{"formula": "AgCu19", "sg": "P-1, triclinic", "case": "neutral copper vacancy defect (Vac_Cu) (site 3 of 10), 40-atom cell", "xc": "r2SCAN+SOC", "electronic DOS in a window of about ±0.4 eV centered on the Fermi energy [states/eV per atom]": 0.286}
{"formula": "CaAgCu4", "sg": "F-43m, cubic", "case": "neutral copper vacancy defect (Vac_Cu), 24-atom cell, from the pure elements", "xc": "DFT (r2SCAN)", "energy of formation [eV]": 0.81}